Ti2NiCu [P4/mmm, no. 123] / DFT-r2SCAN / mean Ti Bader volume 10.6 Å3 / mean Ni Bader volume 17.0 Å3 / mean Cu Bader volume 17.1 Å3
SrPd4Ag2 [I4/mmm, no. 139] / DFT-r2SCAN / mean Sr Bader volume 17.0 Å3 / mean Pd Bader volume 19.3 Å3 / mean Ag Bader volume 17.1 Å3
Li2BiInSe4 [P2/m, no. 10] / DFT-r2SCAN / mean Li Bader volume 4.1 Å3 / mean Bi Bader volume 22.5 Å3 / mean In Bader volume 17.0 Å3 / mean Se Bader volume 34.1 Å3
La3Pd4Au2 [C2/m, no. 12] / DFT-r2SCAN / mean La Bader volume 21.6 Å3 / mean Pd Bader volume 22.8 Å3 / mean Au Bader volume 25.5 Å3